Calculated properties

In5NP4 [Imm2] was studied in r²SCAN+rVV10, where its heat of formation equals -0.2 eV/atom.

Within HSE, Ta2VN3 [R32] is found to have a heat of formation of -1.3 eV/atom.

Experimentally, RbBrCl2 (phase not stated) has a formation enthalpy of -116.2 kcal/mol, or -1.26 eV/atom (298 K). Within GGA-PBEsol, RbBrCl2 [R-3m] is found to have a heat of formation of -1.1 eV/atom.

Within OFR2, infinite-layer CuCaO2 is found to have a heat of formation of -1.9 eV/atom.

NaYSTe [R3m] was studied in GGA-PBEsol, where its heat of formation equals -1.5 eV/atom.

AlGeSi6 [R3] was studied in PET-OMat-S (machine-learned potential), where its heat of formation equals 0.2 eV/atom.

Ga2InNSb2 [Cm] was studied in HSE, where its heat of formation equals 0.0 eV/atom.

Within GGA-PBEsol, GaAgPdCa [R3m] is found to have a heat of formation of -0.5 eV/atom.